Calculated properties

Task: estimate the HSE06 result for a neutral interstitial H atom in YPdAl5 in #123 (28-site supercell).
Answer: density of states within about 0.4 eV of the Fermi level 0.234 states/eV per atom

Task: estimate the optB88-vdW result for a sheet of Sr2TeBr2 in R-3m (1 layer).
Answer: calculated smallest direct gap 3.335 eV

Q: What does HSEsol give for the (101) facet of ordered TiIn0.8Al0.2 in #123 (film thickness 5.8 Å) (remark: doubtful: it includes the strain energy of another functional's geometry)?
A: The surface energy is 1.9 J/m².

Task: estimate the rVV10 result for NbTi2Te2Se4 in #12.
Answer: volume 25 Å³ per atom

Q: What does r2SCAN give for Cl substituting for Se (site 1 of 2) in Pd3CuSe6 in #146 (1/24 substitution)?
A: The density of states within about 0.4 eV of the Fermi level is 0.436 states/eV per atom.

Q: What does PBEsol give for the (010) facet of Rb2LiVS4 in #70 (film thickness 9.8 Å)?
A: The electron affinity is 4.3 eV.

Q: What does r2SCAN+SOC give for Nb substituting for Ta (site 2 of 4) in Ta7Mo in #10 (1/28 substitution)?
A: The density of states within about 0.4 eV of the Fermi level is 1.170 states/eV per atom.

Q: What does PBEsol give for the (100) surface of Au3InGaSb in P21/m (7.7 Å film)?
A: The work function is 4.4 eV.

Q: What does AM05 give for Sc substituting for Zr in Zr3TiWSi3 in #188 (1/12 substitution) (remark: doubtful: it includes the strain energy of another functional's geometry)?
A: The substitution energy is 0.0 eV.

Task: estimate the PBEsol result for the (001) surface of RbFeS2 in C2/c (4.8 Å film).
Answer: mean distance to the nearest neighbour 2.411 Å, distance between the film's outermost nuclei 3.529 Å and shortest distance between two atoms 2.061 Å

Task: estimate the vdW-DF2 result for Ta4TiVO12 in #8 (remark: doubtful: it includes the strain energy of another functional's geometry).
Answer: formation energy -3.2 eV per atom

Q: What does r2SCAN give for Ti4TaFe5 in #123 (remark: doubtful)?
A: The density of states within about 0.2 eV of the Fermi level is 0.459 states/eV per atom, the spin polarisation near the Fermi level is 49.72 %, the shear modulus (Hill average) is 80.60 GPa, the Young's modulus (Hill average) is 141.2 GPa, the elastic constant C11 is 137.4 GPa and the elastic constant C12 is -85.87 GPa.